Computed values

r²SCAN gives an O atom (bonded to 1 Ga and 2 Zn; 3.07 Å from the defect) at interstitial H (charge -1; as a hydroxyl; nearest metals Ga at 2.3 Å, Zn at 2.4 Å, Zn at 2.5 Å, Zn at 2.6 Å and Zn at 2.6 Å) in amorphous 1:3:6 indium-gallium-zinc oxide (remark: such values missed their lab check; a learned potential made the glass; metals trap two of the electrons, and in HSE06 such forms are almost never as stable as charge +1; includes a lasting rearrangement of the glass) a quadrupole coupling C_Q of ¹⁷O of 5.18 MHz and a field-gradient asymmetry η of 0.46.
B2GP-PLYP-D3(BJ)//ωB97X-D3(BJ) gives gaseous Ir(Me-amd) (name: (N,N'-dimethylacetamidinato)iridium) an electronic energy of the triplet relative to the singlet of 0.45 eV.
PBEsol + Boltzmann transport with a constant mean free path gives KCu₄Se₃ in P4/mmm, No. 123 (r²SCAN geometry) (remark: the same calculation in r2SCAN missed its lab check; so anisotropic that a polycrystal's value can lie far from the mean) an apparent carrier density from the size of the mean Hall coefficient at 295 K of 0.621 ×10²² cm⁻³ and a Hall mobility at 295 K per nm of mean free path of 3.11 cm²/(V s).
HSE06 + Boltzmann transport with a constant mean free path gives BaPt in P6₃/mmc, No. 194 (r²SCAN geometry) (remark: the same calculation in r2SCAN missed its lab check; a component's sign depends on the scattering that is assumed) an ordinary weak-field Hall coefficient at 295 K (negative if electron-like) (field along a) of -13.0 ×10⁻¹⁰ m³/C, an ordinary weak-field Hall coefficient at 295 K (negative if electron-like) (field along c) of 9.92 ×10⁻¹⁰ m³/C and an ordinary weak-field Hall coefficient at 295 K (negative if electron-like) (averaged over directions) of -5.38 ×10⁻¹⁰ m³/C.
rev-vdW-DF2 predicts that the surface reaction CCHCHCHC(C)CHC* + O* ⟶ CCHC(C)CHCHCC* + OH* on the Ru(0001) slab has a C-H distance in the transition state (breaking bond) of 1.48 Å, a H-O distance in the transition state (forming bond) of 1.19 Å, a magnitude of the transition state's imaginary frequency (rigid slab) of 1447 cm-1, a net Bader charge on the adsorbate in the transition state of -2.12 e and a zero-point correction to the forward barrier of -0.19 eV.
HSE06 on r2SCAN geometries gives an O atom (bonded to 2 In, 1 Ga and 1 Zn; 3.69 Å from the defect) at an O vacancy holding two H (charge +2; as one H on metal and a hydroxyl; the missing O was bonded to 3 In and 1 Zn; nearest metals Zn at 1.9 Å, In at 2.0 Å, In at 2.3 Å, In at 2.9 Å and Zn at 3.7 Å) in amorphous 1:1:2 indium-gallium-zinc oxide (remark: such values missed their lab check; a learned potential made the glass) a quadrupole coupling C_Q of ¹⁷O of 3.58 MHz.
HSE06-D3(BJ)//r2SCAN+rVV10 with a CCSD(T) cluster correction predicts that the etch step (*O)3GeF + HF(g) → (*O)2GeF2 + *OH (HF breaking the Ge-O back bond; Ge in place of the reacting Si atom) on α-cristobalite SiO₂ cut along the (101) plane and hydroxylated to 4.9 Q³ Si–OH groups per nm² (1.63 nm² surface cell) (remark: r2SCAN+rVV10 missed its lab check on barriers; a lower path may exist) has an activation barrier (from the adsorbed state) of 1.63 eV, a transition-state energy (relative to the separated reactants) of 1.02 eV and a reverse barrier of 1.10 eV.
r2SCAN-D4//ωB97X-D3(BJ) gives gaseous Ti(NH2)3(NMe2) (name: triamido(dimethylamido)titanium) (remark: not checked against measurements) a vertical ionization energy of 7.78 eV, an adiabatic ionization energy of 6.91 eV, an adiabatic electron affinity of -0.08 eV and an anion vertical detachment energy of 0.42 eV.
PBEsol predicts that anatase TiO2 with 1 Al for Ti and 1 P for Ti in 16 formula units (lowest arrangement found, stress-free, space group P1, the ideal anatase cell's axes a ≤ b, single domain at 0 K and fixed strain) (remark: the same calculation in r2SCAN+rVV10 missed its lab check; the cell is polar, so this may be a frozen ferroelectric's response) has a permittivity between fields of ±1 MV/cm (along b) of 46.8, a polarization induced by 1 MV/cm (along b, in the stiffer sense) of 4.03 μC/cm², an energy density stored at 1 MV/cm (along b, in the stiffer sense) of 2.00 J/cm³, a polarization induced by 1 MV/cm (along b, in the softer sense) of 4.09 μC/cm² and an energy density stored at 1 MV/cm (along b, in the softer sense) of 2.04 J/cm³.
optB88-vdW//rev-vdW-DF2 predicts that the elementary step TiCl₂* → TiCl* + Cl* on the Si-terminated (210) surface of TiSi (cell with b < c < a) (remark: the same calculation in rev-vdW-DF2 missed its lab check; the top lies below the separated reactants or products) has an activation barrier from the adsorbed reactant of 1.07 eV.
HSE06 on r2SCAN geometries predicts that an O atom (bonded to 3 Ga; 2.53 Å from the defect) at interstitial H (charge +1; as a hydroxyl; nearest metals Ga at 2.3 Å, Ga at 2.3 Å, Ga at 2.8 Å, Ga at 2.8 Å and Ga at 3.2 Å) in glassy Ga₂O₃ (remark: such values missed their lab check; a learned potential made the glass) has a quadrupole coupling C_Q of ¹⁷O of 6.86 MHz.
scalar-relativistic r2SCAN predicts that an isolated neutral Mg–Nb atom pair (different orbitals for different spins, lowest state found) has an expectation value of S² (1.1 Å apart) of 3.83, an expectation value of S² (1.2 Å apart) of 3.93, an expectation value of S² (1.3 Å apart) of 3.95, an expectation value of S² (1.4 Å apart) of 3.98, an expectation value of S² (1.5 Å apart) of 0.86 and an expectation value of S² (1.6 Å apart) of 8.97.
r²SCAN gives the 10 non-hydroxyl O atoms (those within 4 Å of the defect) at interstitial H (charge +1; as a hydroxyl; nearest metals Ga at 2.3 Å, Zn at 2.5 Å, In at 2.5 Å, Ga at 2.6 Å and Zn at 2.9 Å) in amorphous 2:1:2 indium-gallium-zinc oxide (remark: not checked against measurements; a learned potential made the glass; without the cell's charged background, about 0.2 eV higher per unit of positive charge) a mean initial-state O 1s binding-energy shift (relative to the same atoms without the defect) of 0.13 eV.
r²SCAN predicts that interstitial Pt in MgO in Fm-3m (remark: the guest may have taken a host atom's site) has a Bader charge of the Pt atom (defect charge +4) of 1.40 e.
r²SCAN gives ZnO (space group P63mc) doped with 2.6×10²¹ cm⁻³ In (6.25% of the Zn sublattice) (r2SCAN cell size and shape kept as before doping, periodically spaced neutral dopants, local point group 3m) (remark: not checked against measurements) a mean nearest-neighbor distance of In of 2.070 Å, a shortest nearest-neighbor distance of In of 2.065 Å, a longest nearest-neighbor distance of In of 2.083 Å, a displacement of In from the lattice site of 0.00 Å and a mean nearest-neighbor distance of the replaced atom in the undoped host of 1.973 Å.
r2SCAN+rVV10 predicts that Be-doped tetragonal (P42/nmc) HfO₂ with Be on 6.25% of cation sites and compensating vacancies on 3.12% of O sites (fully relaxed Hf₃₀Be₂O₆₂ supercell, one special quasi-random structure) (remark: the tetragonal cell is distorted, and is tetragonal only on average) has a mean Born effective charge of Be of 1.99 e, a mean Born effective charge of Hf of 5.16 e and a mean Born effective charge of O of -2.56 e.